Calculated properties

* pristine TiN(100), reaction RuO4 → RuO3* + O* at a full inhibitor layer of acetylacetone (enol) (bound by Hacac → C5H7O2* + ½ H2; 3.4 per nm²), less one molecule per cell,, 10 Pa gas pressure, 1.78 nm² cell: transition-state theory on r²SCAN+rVV10 (remark: not checked against measurements; from a constrained structure, not a true saddle; its electronic state is in doubt; other bonds change too; with estimated vibrations) base-10 logarithm of the per-site net rate in s⁻¹ at 150 °C, assuming no competing reactions 4.3, base-10 logarithm of the per-site net rate in s⁻¹ at 250 °C, assuming no competing reactions 4.3, base-10 logarithm of the per-site net rate in s⁻¹ at 350 °C, assuming no competing reactions 4.2
* F in place of one Si atom 4.4 Å below the Si-terminated C54-TiSi2(111) surface, axes a < b < c: RPBE on rescaled rev-vdW-DF2 geometries (remark: the same calculation in rev-vdW-DF2 missed its lab check on pure metals; the clean surface is partly reconstructed) energy to replace one silicon atom with fluorine, referred to gaseous HF less half a molecule of H2 and to solid silicon 2.26 eV
* oxygen vacancy in 1:3:6 amorphous In-Ga-Zn oxide (In:Ga:Zn cation ratio), number of atoms: 154, sample index: 7: HSE06 + transition-state theory with r²SCAN prefactors (remark: a learned potential made the glass; not checked against measurements) defect diffusivity at 100 °C in charge state +2, as log10(D in cm²/s) -27.5, defect diffusivity at 200 °C in charge state +2, as log10(D in cm²/s) -22.1, defect diffusivity at 300 °C in charge state +2, as log10(D in cm²/s) -18.7, defect diffusivity at 400 °C in charge state +2, as log10(D in cm²/s) -16.3
* bond scission in CHCHC* to give C2H2* and C* on a β-Mo2N(001) slab terminated by Mo and N atoms: optB88-vdW//rev-vdW-DF2 (remark: not checked against measurements) reaction energy E_rxn, non-interacting separate adsorbates -0.98 eV
* the transition state of the gas-phase reaction WF6 + Si(NH2)(OSiH3)3 → W(NHSi(OSiH3)3)F5 + HF, singlet path; second reactant: a molecular model of an amino group on oxide; surface modeled: silicon oxynitride: ωB97X-D3(BJ) d(W–F) of the breaking bond 2.40 Å, Mayer bond index of the breaking W···F bond 0.31, d(H–N) of the breaking bond 1.53 Å, Mayer bond index of the breaking H···N bond 0.19, interatomic distance R(W-N) of the incipient bond 2.04 Å, Mayer bond order of the incipient W···N bond 0.94
* Ru [No. 194], freestanding 0.85-nm-thick (0001)-oriented thin film, 4 monolayers, 300 K, transport along [11-20], projected onto atomic spheres: r²SCAN ballistic conductance projected onto layer 1 from the top, normalized to the total 30.1 %, ballistic conductance projected onto layer 2 from the top, normalized to the total 20.0 %, ballistic conductance projected onto layer 3 from the top, normalized to the total 20.0 %, ballistic conductance projected onto layer 4 from the top, normalized to the total 29.9 %
* oxidative addition MoCl4(g) + N2H4(g) → Mo(NH2)2Cl4(g): ωB97X-D3(BJ) (remark: the path may end in a higher isomer of the product) nitrogen–nitrogen distance for the ruptured bond in the reaction product 3.88 Å, Mayer bond index of the former N–N bond in the product 0.09, r_Mo–N (new bond, product geometry) 1.94 Å, Mayer bond order of the new Mo-N bond in the product 1.33, Hirshfeld charge of the molybdenum atom in the product 0.75 e
* the aqueous equilibrium [Ag(NH2OH)(H2O)3]⁺ ⇌ [Ag(NH2OH)(OH)] + 2 H2O + H⁺, ligand, in any protonation state: hydroxylamine: ωB97M-V/SMD//B3LYP-D4 with no outer waters and a literature proton hydration energy (remark: this method missed its lab check; the method's mean absolute error on like measurements is 4.1 log units) acidity constant pK_a at 25 °C 8.7, standard Gibbs free energy of reaction at 25 °C 49.4 kJ mol⁻¹
* thermal ALD of Ir on Ir(111) from Ir(C2H4)2(acac), then AlH3(N(CH3)3), doses: 10 Pa for 2 s then 100 Pa for 10 s, with 5 s purges, acac: acetylacetonate: a mean-field microkinetic model on r²SCAN+rVV10//rev-vdW-DF2 (worse than guessing on published processes) (remark: this model missed its lab check; the model has no sink for the precursor's carbon, so any that stays limits growth; the cycles deposit an excess of the co-reactant's metal, off the film's composition, with solid IrAl favoured; the co-reactant alone keeps depositing its own metal) net Ir GPC at 300 °C 0.25 atoms/nm²
* inward diffusion of B at the stepped Mo(321) surface, 1.8 B atoms/nm², from its most stable site on the surface to that up to 2.15 Å deep: rev-vdW-DF2 (remark: not checked against measurements) overall activation barrier Ea (not ZPE-corrected) 2.12 eV, shift in activation energy due to zero-point vibrations 0.01 eV, ν0(300 °C) 4.5e+12 s⁻¹
* a-Si:H with 10 at.% H (H12Si108 model), reaction Si-Si + H2O → Si-OH + H-Si of one molecule with one Si-Si bond, at one representative 2.34 Å bond, attacked Si coordinated to 4 Si, leaving Si coordinated to 4 Si at 106°, 106° and 109° to that bond: r²SCAN+rVV10 (remark: not checked against measurements; a learned potential made the glass; some cells of the glass have a lower form) insertion energy of the intact molecule from the gas phase to a site beside the bond in the empty glass 1.07 eV
* HfZrO4 [No. 7], magnesium atom occupying a hafnium lattice site, polar orthorhombic phase, Hf and Zr in alternate (001) planes, charge -1, spin 1/2, about C1 symmetry, nucleus: Zr with 7 O at 2.01 to 2.28 Å, 2.28 Å from the atom with the most spin: PBEsol on HSE06 geometries (remark: the isotropic part is numerically unsure by about 3 MHz; the isotropic part lacks core polarization) ⁹¹Zr Fermi contact term A_iso 6.90 MHz
* the gas-phase ligand exchange TaF5 + BCl3 → TaClF4 + BCl2F: PBE0-D3(BJ)//ωB97X-D3(BJ) (remark: not checked against measurements) ΔHr(T = 298 K) -29.6 kJ mol⁻¹
* InGaZnO4 in the amorphous state, Ga atom (bonded to 4 O; 2.57 Å from the defect) at interstitial H (charge +1; as a hydroxyl; nearest metals In at 2.5 Å, Ga at 2.6 Å, Ga at 2.7 Å, Zn at 2.7 Å and In at 3.0 Å): LAK on r²SCAN geometries (remark: such values missed their lab check; a learned potential made the glass) ⁷¹Ga QCC (C_Q) -18.4 MHz
* SiHCl3 + SiF2 → SiHCl2SiClF2 (insertion, gas phase): r²SCAN-D4//ωB97X-D3(BJ) ΔHr(T = 298 K) -145.9 kJ mol⁻¹
* dehydrated amorphous SiO2 with strained, exposed Si sites and 1.4 free OH/nm², surface O atom (bonded to Si, and to O of the adsorbate; 0.5 Å below the adsorbate-free surface's top heavy atom) beside adsorbed atomic O, areal coverage of 0.69 per square nanometer: r²SCAN+rVV10 (remark: one small patch, and a learned potential made the glass; the surface is metastable, as it has a lower form; a bond of the surface opens) d_O-Si 1.68 Å, distance from O to the bonded O atom of the adsorbate 1.49 Å